{"compound": "outward diffusion of F at the stepped Rh(211) surface", "system": "the most weakly bound atom of an adsorbed layer of 5.6 F atoms/nm² (4 per cell), with the others left on the surface, from its most stable site up to 2.15 Å deep to that on the surface", "method": "RPBE + harmonic transition-state theory on rescaled rev-vdW-DF2 geometries and vibrations", "remark": "not checked against measurements; metastable, as a structure with a displaced host atom lies lower; the saddle leads to a state with a displaced host atom; almost no barrier, so only a formal rate", "base-10 logarithm of the rate constant in s⁻¹ at 200 °C": 13.0, "base-10 logarithm of the rate constant in s⁻¹ at 300 °C": 13.1, "base-10 logarithm of the rate constant in s⁻¹ at 400 °C": 13.1}
{"compound": "outward N migration at the Al-terminated (110) surface of TiAl in its γ phase", "system": "indices of the four-atom cell, the most weakly bound atom of an adsorbed layer of 4.4 N atoms/nm² (3 per cell), with the others left on the surface, from its most stable site 2.15 to 5 Å deep to that up to 2.15 Å deep", "method": "RPBE + harmonic transition-state theory on rescaled rev-vdW-DF2 geometries and vibrations", "remark": "not checked against measurements; the shallow and deep sites lie at nearly one depth", "base-10 logarithm of the rate constant in s⁻¹ at 200 °C": -8.6, "base-10 logarithm of the rate constant in s⁻¹ at 300 °C": -4.8, "base-10 logarithm of the rate constant in s⁻¹ at 400 °C": -2.1}
{"compound": "inward diffusion of O at the Si-terminated PtSi(011) surface", "system": "axes b < a < c, 1.3 O atoms/nm², from its most stable site on the surface to that up to 2.37 Å deep", "method": "r2SCAN+rVV10 + harmonic transition-state theory on rescaled rev-vdW-DF2 geometries and vibrations", "remark": "not checked against measurements; metastable, as a structure with a displaced host atom lies lower; the saddle leads to a state with a displaced host atom", "base-10 logarithm of the rate constant in s⁻¹ at 200 °C": -17.1, "base-10 logarithm of the rate constant in s⁻¹ at 300 °C": -12.0, "base-10 logarithm of the rate constant in s⁻¹ at 400 °C": -8.4}
{"compound": "outward diffusion of O at the Ru(10-10) surface", "system": "the most weakly bound atom of an adsorbed layer of 14.4 O atoms/nm² (10 per cell), with the others left on the surface, from its most stable site 2.15 to 4.3 Å deep to that up to 2.15 Å deep", "method": "rev-vdW-DF2 + harmonic transition-state theory", "remark": "not checked against measurements", "base-10 logarithm of the rate constant in s⁻¹ at 200 °C": -0.9, "base-10 logarithm of the rate constant in s⁻¹ at 300 °C": 1.5, "base-10 logarithm of the rate constant in s⁻¹ at 400 °C": 3.3}